Computed values

With AM05, we obtain for UCo5Si3 (space group P4/mmm, no. 123) a magnetic moment per atom of 0.14 Bohr magnetons per atom.